{"compound": "LaO3Sr2", "space_group": "I4/mmm, #139", "method": "r2SCAN+rVV10", "crystal density [g/cm^3]": 5.94, "formation energy with respect to competing phases [meV/atom]": 49, "cohesive energy of the solid [eV/atom]": 5.81, "DOS at the Fermi level [per eV per atom]": 0.22}
{"compound": "BiDy3K4Se8", "space_group": "R-3m, #166", "method": "DFT-r2SCAN", "crystal density [g/cm^3]": 5.25, "formation energy with respect to competing phases [meV/atom]": 1}
{"compound": "In2PbSn2", "space_group": "Cmcm, #63", "method": "DFT-r2SCAN", "crystal density [g/cm^3]": 7.90, "cohesive energy of the solid [eV/atom]": 2.75, "DOS at the Fermi level [per eV per atom]": 0.47}
{"compound": "Ca2IrLa", "space_group": "Pnma, #62", "method": "DFT-r2SCAN", "crystal density [g/cm^3]": 5.55, "formation energy with respect to competing phases [meV/atom]": 19, "cohesive energy of the solid [eV/atom]": 4.23, "DOS at the Fermi level [per eV per atom]": 0.58}
{"compound": "BGaP2", "space_group": "I-42d, #122", "method": "DFT-r2SCAN", "crystal density [g/cm^3]": 3.83, "formation energy with respect to competing phases [meV/atom]": 132, "cohesive energy of the solid [eV/atom]": 4.32}
{"compound": "As2Zn3", "space_group": "Cmmm, #65", "measured": "As2Zn3 (α, tetragonal): density 5.66 g/cm³", "method": "DFT-r2SCAN", "crystal density [g/cm^3]": 5.68, "formation energy with respect to competing phases [meV/atom]": 38, "cohesive energy of the solid [eV/atom]": 2.21, "DOS at the Fermi level [per eV per atom]": 0.05}
{"compound": "Ba2Bi2O7Rb", "space_group": "I4/mmm, #139", "method": "DFT-r2SCAN", "crystal density [g/cm^3]": 7.20, "formation energy with respect to competing phases [meV/atom]": 15, "cohesive energy of the solid [eV/atom]": 4.32, "DOS at the Fermi level [per eV per atom]": 0.10}
{"compound": "MgZr4C5", "space_group": "I4/m", "method": "DFT-r2SCAN", "crystal density [g/cm^3]": 5.72, "formation energy with respect to competing phases [meV/atom]": 272, "cohesive energy of the solid [eV/atom]": 6.78, "DOS at the Fermi level [per eV per atom]": 0.50}
{"compound": "KO9Si2V3", "space_group": "P6_3/mmc, #194", "method": "r2SCAN+U", "crystal density [g/cm^3]": 3.43, "formation energy with respect to competing phases [meV/atom]": -17}
{"compound": "AsGeLiMgMn2", "space_group": "P4mm, #99", "method": "DFT-r2SCAN", "crystal density [g/cm^3]": 4.60, "formation energy with respect to competing phases [meV/atom]": 50, "cohesive energy of the solid [eV/atom]": 3.24, "DOS at the Fermi level [per eV per atom]": 0.17}
{"compound": "O9Y2Zr3", "space_group": "P-1, #2", "method": "DFT-r2SCAN", "crystal density [g/cm^3]": 5.65, "formation energy with respect to competing phases [meV/atom]": 32, "cohesive energy of the solid [eV/atom]": 7.41}
{"compound": "AsSi", "space_group": "R3m, #160", "measured": "AsSi (C2/m): density 3.76 g/cm³", "method": "r2SCAN+D4", "crystal density [g/cm^3]": 3.73, "formation energy with respect to competing phases [meV/atom]": 15}
{"compound": "MgPb3S4", "space_group": "Pm-3m, #221", "method": "r2SCAN+rVV10", "crystal density [g/cm^3]": 6.55, "formation energy with respect to competing phases [meV/atom]": 123, "cohesive energy of the solid [eV/atom]": 3.73}
{"compound": "Ru2MnGe", "space_group": "Fm-3m", "method": "DFT-r2SCAN", "crystal density [g/cm^3]": 10.29, "formation energy with respect to competing phases [meV/atom]": -156, "cohesive energy of the solid [eV/atom]": 5.28, "DOS at the Fermi level [per eV per atom]": 0.52}
{"compound": "Cu2LaP2", "space_group": "I4/mmm, #139", "method": "DFT-r2SCAN", "crystal density [g/cm^3]": 6.38, "formation energy with respect to competing phases [meV/atom]": -1, "cohesive energy of the solid [eV/atom]": 4.53, "DOS at the Fermi level [per eV per atom]": 0.30}
{"compound": "CsMo2O6", "space_group": "R3m, #160", "method": "r2SCAN+rVV10", "crystal density [g/cm^3]": 5.11, "formation energy with respect to competing phases [meV/atom]": 8, "cohesive energy of the solid [eV/atom]": 5.55}
{"compound": "BeNO2P", "space_group": "Cc, #9", "method": "DFT-r2SCAN", "crystal density [g/cm^3]": 2.81, "formation energy with respect to competing phases [meV/atom]": -24, "cohesive energy of the solid [eV/atom]": 5.60}
{"compound": "zinc blende BeS", "space_group": "F-43m, #216", "measured": "density 2.36 g/cm³ (cubic, 298 K), cohesive energy 200 kcal/mol (four-coordinate structure)", "method": "r2SCAN+rVV10", "crystal density [g/cm^3]": 2.37, "formation energy with respect to competing phases [meV/atom]": -1241, "cohesive energy of the solid [eV/atom]": 4.71}
{"compound": "Al2SbTe", "space_group": "P4/mmm", "method": "DFT-r2SCAN", "crystal density [g/cm^3]": 5.22, "formation energy with respect to competing phases [meV/atom]": 245, "cohesive energy of the solid [eV/atom]": 3.13, "DOS at the Fermi level [per eV per atom]": 0.23}
{"compound": "anatase-type ZrO2", "space_group": "I41/amd", "measured": "ZrO2 (P21/c): cohesive energy 7.59 eV per atom (atomization enthalpy at 298 K, from measured heats, thermochemical cycle); ZrO2 (α, monoclinic, P21/c): density 5.68 g/cm³ (293 K)", "method": "DFT-r2SCAN", "crystal density [g/cm^3]": 4.75, "formation energy with respect to competing phases [meV/atom]": 48, "cohesive energy of the solid [eV/atom]": 7.48}
{"compound": "Mg3Nb2O8", "space_group": "C2/m, #12", "method": "DFT-r2SCAN", "crystal density [g/cm^3]": 4.19, "formation energy with respect to competing phases [meV/atom]": 47, "cohesive energy of the solid [eV/atom]": 6.08}
{"compound": "AgCrF3O3V", "space_group": "Pnma, #62", "method": "r2SCAN+U", "crystal density [g/cm^3]": 4.63}
{"compound": "NaSTl", "space_group": "Pnma, #62", "method": "DFT-r2SCAN", "crystal density [g/cm^3]": 5.78, "formation energy with respect to competing phases [meV/atom]": 49, "cohesive energy of the solid [eV/atom]": 2.84}
{"compound": "C6CaK6N12NaSc", "space_group": "R3m, #160", "method": "DFT-r2SCAN", "crystal density [g/cm^3]": 2.32, "formation energy with respect to competing phases [meV/atom]": -4, "cohesive energy of the solid [eV/atom]": 5.03}